LDA+SOC predicts that the (10-10) surface plane of PdAuSb2 (P-3m1, no. 164) (11.1 Å thick layer) (remark: doubtful) has a density of states within about 0.2 eV of the Fermi level of 0.486 states/eV per atom.
MACE-MPA-0 (machine-learned potential) predicts that the Ge_Co defect in Heusler MnCo2Si (Fm-3m, no. 225) (1 of 16 replaced) has a substitution energy of 2.14 eV.
HSE predicts that the (110) surface plane of Pb4SnSe5 (C2/m, no. 12) (8.1 Å thick layer) has a surface energy of 0.32 J/m2.
GGA-PBEsol predicts that the Cu_Mg defect in monoclinic MgWO4 (dopant: Cu, 25%) has a net spin moment of the cell of 1 μB and a largest spin moment on one atom of 0.630 μB.
AK13 predicts that MgHfN2 (P3m1) (remark: doubtful) has a hole mass (harmonic mean over directions) of 0.609 m_e.
WC predicts that the Tl_In defect in SrPt4In (F-43m, no. 216) (1 of 4 replaced) has a density of states within about 0.4 eV of the Fermi level of 0.409 states/eV per atom.
r²SCAN predicts that TaAlCo3Cu (R3m) (remark: doubtful) has an energy of mixing from TaAlCo4 and TaAlCu4 in the F-43m structure of -77.57 meV/atom.
DFT-LDA predicts that the (001) surface plane of CaNiSi2 (Cmcm, no. 63) (5.8 Å thick layer) (remark: doubtful: it includes the strain energy of another functional's geometry) has a surface energy of 1.65 J/m2.
GGA-PBEsol predicts that SrPd2GaSi (P4/nmm) (remark: without LO-TO splitting) has a top optical phonon of 315 cm-1.
HSE predicts that the (10-10) surface plane of NbAu2 (P6/mmm, no. 191) (12.0 Å thick layer) has a work function of 5.35 eV.
GGA-PBEsol gives a slab model of the (010) surface of Sc6Zn5Sn (~7 Å slab cut parallel to {110} of the cubic parent structure, with Mg occupying the outermost Sc sites) a density of states within about 0.2 eV of the Fermi level of 0.560 states/eV per atom.
DFT-LDA gives a neutral Sb vacancy in ScSbTe (I4/mmm) (30-atom cell, from the pure elements) (remark: doubtful: it includes the strain energy of another functional's geometry) a defect formation energy of -0.29 eV.
EAM (force field) gives Co2AgCu4 (R3m, no. 160) a bulk modulus of 126 GPa.
r²SCAN gives the (111) surface plane of Cs2ThI6 (Fm-3m, no. 225) (6.9 Å thick layer) an electron affinity of 2.62 eV.
r²SCAN predicts that the Cd_W defect in cubic WO3 (1 of 8 replaced) has a lattice constant a of 3.847 Å, a mean distance from the doped site to its 6 nearest neighbours of 2.041 Å and a change in volume per atom of 3.113 %.
SevenNet-0 (machine-learned potential) predicts that La2IrAg (R-3m, no. 166) has a lowest optical phonon at the zone centre (negative if imaginary) of 66.18 cm⁻¹.